First-principles data

PBE gives the (10-10) surface of Al2GaB3N3P3 (P31m) (4.8 Å film) a γ_surf of 1.33 J m-2. MS2 predicts that neutral antisite Zn on the In sublattice (site 1 of 2) in ZnIn2Se4 (No. 82) (35-atom supercell, referenced to the pure elements) (remark: doubtful: it includes the strain energy of another functional's geometry) has an E_form of 1.02 eV. optB88-vdW gives a two-dimensional crystal of W3S4Se2 (No. 8) (layer count 1) a formation energy from the elements of -0.81 eV/atom. PBE+D3(BJ) gives NbMo2S6 (No. 8) a density of 5.084 g/cm3, a mean nearest-neighbour distance of 2.407 Å, a lattice parameter a of 5.561 Å, a cell parameter along the b axis of 9.632 Å, a unit-cell parameter c of 6.107 Å and a lattice angle β of the conventional cell of 107.6 °. MS2 gives FeS (P4/nmm) an electronic density of states near the Fermi level (within about 0.2 eV) of 0.501 states/eV per atom and an average vF of 3.367 10⁵ m/s. r2SCAN predicts that KNa2AsO4 (No. 121) has a formation energy from the elements of -1.89 eV/atom. HSEsol predicts that a (0001) slab of 4H-Ge (6.6 Å film with H-terminated surfaces) has a calculated Eg of 1.41 eV. PBE+D3(BJ) gives a two-dimensional crystal of 3R-MoSe2 (2-layer-thick film) (remark: doubtful) an electron affinity of 3.88 eV. HSE06 gives a (001) slab of CaCl2-type CaBr2 (No. 58) (6.5 Å thick layer) a calculated lowest direct bandgap of 5.246 eV. LDA predicts that neutral antisite In on the Cu sublattice in α-CuInSe2 (32-atom supercell, referenced to the pure elements) (remark: doubtful: it includes the strain energy of another functional's geometry) has an E_form of 0.47 eV. PBEsol gives Y2Al5InN8 (No. 166) (remark: doubtful: the cell and its end members may not have kept one structure) a ΔH_mix relative to YIn3N4 (R-3m) and YAl3N4 (R-3m) of 34.86 meV/atom. PBEsol gives AgPbSn (No. 69) a lattice parameter a of 5.698 Å, a cell parameter along the b axis of 9.842 Å, a unit-cell parameter c of 10.28 Å, a density of 10.00 g/cm3, a mean nearest-neighbour distance of 2.971 Å and a closest atom–atom distance of 2.849 Å. MS2 gives 3R-NbS2 (R3m) an electronic density of states near the Fermi level (within about 0.2 eV) of 0.850 states/eV per atom and an average vF of 2.436 10⁵ m/s. r2SCAN+rVV10 predicts that a (100) slab of NiZnSn8 (No. 21) (12.9 Å thick layer) has an electronic density of states near the Fermi level (within about 0.2 eV) of 0.462 states/eV per atom. r2SCAN gives Ta5Ge3 (No. 69) an electronic density of states near the Fermi level (within about 0.4 eV) of 0.351 states/eV per atom. PET-OMAD-S+D3(BJ) (machine-learned potential) gives Ca substituting for Na in NaMo3Se3 (P63/m) (1 in 4) a substitutional energy of -1.43 eV. MACE-MPA-0 (machine-learned potential) gives HfNiSi2 (No. 31) (remark: without LO-TO splitting) a highest optical phonon frequency at Γ of 363 cm⁻¹. LDA gives Ge2Sb2Se2Te3 (No. 8) a mean atomic volume of 28.0 Å³ per atom. PBE predicts that a (100) slab of Y2Sc2InN5 (No. 12) (9.4 Å thick layer) has a vacuum work function of 3.02 eV. r2SCAN gives the (100) surface of YAl2N3 (P21/m) (5.6 Å film) a γ_surf of 3.13 J m-2. MACE-MPA-0 (machine-learned potential) gives a (11-20) slab of ordered Hf0.5Zr0.5 (No. 187) (6.4 Å thick layer) a γ_surf of 1.73 J m-2. PBEsol predicts that the (110) surface of CsCl-type CsBr (Pm-3m) (12.0 Å film) has a γ_surf of 0.15 J m-2. PET-OMAD-S (machine-learned potential) gives a (111) slab of Pt3Hg (No. 221) (4.6 Å thick layer) a γ_surf of 1.19 J m-2. r2SCAN predicts that a (100) slab of NbNiAl2 (No. 119) (5.7 Å thick layer) (remark: doubtful: it includes the strain energy of another functional's geometry) has a γ_surf of 2.02 J m-2. PBE0@PBE gives a (10-10) slab of wurtzite AlSb (7.5 Å thick layer) a calculated lowest direct bandgap of 2.413 eV. As measured, bulk AlSb (F-43m) has a smallest direct gap of 2.27 eV (300 K). MACE-MPA-0 (machine-learned potential) gives a (11-20) slab of Pb2SnS2Se (No. 156) (4.3 Å thick layer) a γ_surf of 0.12 J m-2. PBE+D3(BJ) predicts that a two-dimensional crystal of InTaS2Se2 (No. 6) (layer count 1) (remark: doubtful) has an electron affinity of 5.29 eV. PBEsol predicts that Mn-site Fe in wolframite-type MnMoO4 (on 1 of 4 sublattice sites) (remark: not the ground state) has a calculated gap between the highest occupied and lowest unoccupied levels of 0.000 eV. r2SCAN gives Si-site As (5-fold site) in LaIrSi3 (No. 107) (on 1 of 15 sublattice sites) a lattice parameter a of 4.301 Å, a unit-cell parameter c of 9.902 Å, an avg. dopant–NN distance (5 neighbors) of 2.704 Å and a per-atom volume change ΔV/V0 of 0.935 %. PBEsol gives a (010) slab of ordered In0.5Al0.5N (No. 33) (16.6 Å thick layer) a valence band maximum below the vacuum level of 5.65 eV. PBEsol gives a (10-10) slab of TaN (No. 194) (10.0 Å thick layer) a vacuum work function of 4.41 eV. As measured, TaN (phase not stated) has a work function of 4.3 eV (film, approximate, gate metal). PBE+D3(BJ) gives Se-site Br (site 1 of 4) in ordered W0.75Mo0.25Se2 (No. 25) (on 1 of 16 sublattice sites) (remark: doubtful) a total magnetic moment per cell of 0.164 μ_B and a largest local magnetic moment (spin contribution) of 0.034 μ_B.